monoclinic HfO2 (#14), defect pair of an Al-for-Hf substitution and a W-for-Hf substitution (Al_Hf–W_Hf), charge -1, spin 1, about C1 symmetry, nucleus: Hf with 7 O at 2.02 to 2.32 Å, 3.35 Å from the atom with the most spin by PBEsol on HSE06 geometries (remark: hardly checked against measurements for such a metal; the isotropic part lacks core polarization) -> isotropic hyperfine coupling constant of ¹⁷⁷Hf 7.45 MHz, axial part (A∥ − A_iso)/2 of the ¹⁷⁷Hf hyperfine tensor -0.17 MHz